When Ca₂OSe (Pmmm, orthorhombic) is calculated with r2SCAN, the net moment is 0.0 μB/atom.